Br4 Cl2 Cs1 Li1 Sn1 [C2], -2% biaxial strain in the (001) plane / SG4 / energy relative to the unstrained structure 2.069 meV per atom / mean in-plane stress σ_∥ (positive = tensile) -0.439 GPa